Computed values

## La5Si2Sb (I4/mcm, tetragonal)
r²SCAN results
number of electrons in occupied 5s states per Sb atom: 1.5
band center ε_5s − E_F of occupied Sb states: -9.41 eV
number of electrons in occupied 5p states per Sb atom: 3.7
band center ε_5p − E_F of occupied Sb states: -2.72 eV

## La3Co2Ga3 (C2/m)
r²SCAN results
unscreened intraband plasma energy: 2.67 eV
minimum unscreened plasma energy over polarizations: 2.32 eV
lowest plasmon energy: 12.97 eV
Q_LSP (−ε′/ε″) at 633 nm: 0.02
solar absorptance of an opaque sample: 43 %
T_vis of a 10 nm film: 22 %

## UCrO4 (Pbcn, orthorhombic)
r²SCAN+U results
distance to the convex hull: 0.0 meV/atom
volumetric mass density: 8.00 g/cm^3

## Cr2OCl2 (Fddd, orthorhombic)
r²SCAN+U shifted to the HSE06 gap results
absorption threshold for vertical transitions at α = 1 μm⁻¹: 4.06 eV
calculated energy difference ΔE (absorption onset minus band gap): 0.20 eV
absorption threshold for vertical transitions at α = 10 μm⁻¹: 4.15 eV
α_dir(589 nm): 0.00 per μm
ideal solar cell efficiency for a 0.5 μm thick absorber with direct absorption only: 0.0 %

## Y2TbK3S6 (C2/m, monoclinic)
r²SCAN+rVV10 results
Y–S nearest-neighbor distance: 2.76 angstrom
Tb–S nearest-neighbor distance: 2.77 angstrom
K–S nearest-neighbor distance: 3.16 angstrom

## Th3WN6 (Cmc21)
HSE06 results
calculated smallest direct band-gap energy E_g,dir: 3.37 eV
calculated band gap in the presence of spin-orbit coupling: 3.14 eV
calculated minimum direct band gap with spin-orbit coupling: 3.32 eV

## HfCsPS5 (P-1, triclinic)
r²SCAN+rVV10 results
mean Bader atomic volume of cesium: 36.7 Å3
mean Bader atomic volume of hafnium: 12.4 Å3
mean Bader atomic volume of phosphorus: 10.0 Å3
mean Bader atomic volume of sulfur: 31.8 Å3

## Au4Ag8Ge (Pm, monoclinic)
r²SCAN results
electric field gradient V_zz at Ge: -5.57 ×10²¹ V/m²
(V_xx − V_yy)/V_zz at the Ge site: 0.36
magnitude of the Ge quadrupole coupling constant: 26.4 MHz
highest nuclear quadrupole resonance frequency of germanium: 4.35 MHz

## Rb2GeOSe2 (C2/m, monoclinic)
r²SCAN+rVV10 results
magnitude of the O quadrupole coupling constant: 5.87 MHz
highest nuclear quadrupole resonance frequency of oxygen: 1.59 MHz

## ZnPdY (Cmcm, orthorhombic)
r²SCAN results
E_form: -0.75 eV atom⁻¹

## SnNiCoMg (F-43m, cubic)
r²SCAN results
d(log moment)/d(log volume): 0.90
inverse volume compressibility: 118 GPa

## Ir2Mg3La (C2/m, monoclinic)
r²SCAN results
DOS at the Fermi level: 0.37 per eV per atom